First-principles data

glassy InGaZnO4, O atom (neighbours Ga at 1.92 Å (which has 4 O), Ga at 1.94 Å (4 O), Zn at 1.99 Å (5 O), In at 2.28 Å (6 O); 2.47 Å from the defect) at an O vacancy (charge +2; the missing O was bonded to 2 In and 1 Ga; nearest metals Ga at 2.4 Å, In at 2.5 Å, In at 2.5 Å, Ga at 3.0 Å and Zn at 3.1 Å), 1 eV broadening, energies calibrated against the measured ZnO peak
functional: r2SCAN with half a core hole
remark: such values missed their lab check; a learned potential made the glass
onset of the O K-edge absorption (where the cross-section reaches 0.25 Mb): 532.69 eV
centroid of the O K-edge absorption (over 528 to 548 eV): 539.20 eV
peak energy of the O K-edge absorption (1st of 3 peaks): 535.2 eV
peak energy of the O K-edge absorption (2nd of 3 peaks): 538.8 eV
peak energy of the O K-edge absorption (3rd of 3 peaks): 546.2 eV